{"formula": "NiIrO4 (001)", "sg": "P2/c, monoclinic", "case": "thickness t = 5.0 Å", "xc": "HSE", "ionization potential [eV]": 6.80}
{"formula": "Mo3S2SeTe3", "sg": "Cm, monoclinic", "case": "freestanding sheet, 2 layers thick", "xc": "HISS", "remark": "doubtful", "ionization potential [eV]": 5.96}
{"formula": "BaMgY2O5", "sg": "Immm", "case": "(100) surface, 3.8 Å film", "xc": "r²SCAN", "ionization potential [eV]": 4.40}
{"formula": "Zn5S2SeTe2 (11-20)", "sg": "R3m, rhombohedral", "case": "thickness t = 4.0 Å", "xc": "r²SCAN", "ionization potential [eV]": 5.97}
{"formula": "MgCaSi2P4 (100)", "sg": "I-4, tetragonal", "case": "thickness t = 12.6 Å", "xc": "TASK", "ionization potential [eV]": 5.53}
{"formula": "IrSiTe (010)", "sg": "P2_1/c, monoclinic", "case": "thickness t = 12.5 Å", "xc": "TASK", "ionization potential [eV]": 4.96}
{"formula": "CdHgZnS3", "sg": "P21", "case": "(100) surface, 12.0 Å film", "xc": "BEEF-vdW", "ionization potential [eV]": 6.13}
{"formula": "Sc2CF2", "sg": "P-3m1, trigonal", "case": "freestanding sheet, 4 layers thick", "xc": "DFT-LDA", "ionization potential [eV]": 5.38}
{"formula": "VScO3 (001)", "sg": "Pnma, orthorhombic", "case": "thickness t = 5.0 Å", "xc": "r²SCAN", "ionization potential [eV]": 4.10}
{"formula": "MgMoN2", "sg": "P63/mmc", "case": "(11-20) surface, 4.3 Å film", "xc": "MS1", "ionization potential [eV]": 3.79}
{"formula": "HgCsFCl2 (010)", "sg": "P2_1/m, monoclinic", "case": "thickness t = 4.5 Å", "xc": "HSE", "remark": "doubtful: the cells may differ in a second way, such as a distortion that only some of them made, so their differences needn't come from the stated change", "ionization potential [eV]": 7.42}
{"formula": "HgLi2HF6 (100)", "sg": "C2/m, monoclinic", "case": "thickness t = 11.2 Å", "xc": "HSE", "ionization potential [eV]": 8.20}
{"formula": "ordered Ga0.8Al0.2As (010)", "sg": "Cm, monoclinic", "case": "thickness t = 8.1 Å", "xc": "DFT-LDA", "ionization potential [eV]": 5.17}
{"formula": "Pb2O3", "case": "film, in (001) orientation,, thickness ~9 Å, Sn replacing the outermost Pb atoms", "xc": "HSE", "ionization potential [eV]": 5.95}
{"formula": "K2TiF5", "sg": "Immm", "case": "(100) surface, 6.0 Å film", "xc": "r²SCAN", "ionization potential [eV]": 2.05}
{"formula": "Ga4Se3S", "sg": "Pmc21", "case": "sheet, 1 layer", "xc": "HSE06+D3", "remark": "doubtful", "ionization potential [eV]": 6.47}
{"formula": "AgPdO2 (100)", "sg": "C2/m, monoclinic", "case": "thickness t = 11.5 Å", "xc": "GGA-PBEsol", "ionization potential [eV]": 4.38}
{"formula": "InTl4Br5 (110)", "sg": "I4/m, tetragonal", "case": "thickness t = 7.3 Å", "xc": "r2SCAN+SOC", "ionization potential [eV]": 5.23}
{"formula": "KCs2I3 (11-20)", "sg": "P-3m1, trigonal", "case": "thickness t = 10.5 Å", "xc": "EV93", "ionization potential [eV]": 4.98}
{"formula": "ZnCd2Se3 (110)", "sg": "Cmc2_1, orthorhombic", "case": "thickness t = 4.1 Å", "xc": "PBEsol+D3", "ionization potential [eV]": 5.94}
{"formula": "TaLaN2O (010)", "sg": "Pbcm, orthorhombic", "case": "thickness t = 5.6 Å", "xc": "vdW-DF", "ionization potential [eV]": 4.33}
{"formula": "BeRb4P2 (11-20)", "sg": "R-3m, rhombohedral", "case": "thickness t = 5.7 Å", "xc": "r²SCAN", "ionization potential [eV]": 1.63}
{"formula": "ZnCdMg2Te4 (11-20)", "sg": "R3m, rhombohedral", "case": "thickness t = 11.2 Å", "xc": "r²SCAN", "ionization potential [eV]": 5.74}
{"formula": "Al3GaP3As", "case": "film, in (11-20) orientation,, ≈10-Å-thick layer, indices in the ordered crystal's lattice basis", "xc": "r²SCAN", "ionization potential [eV]": 5.85}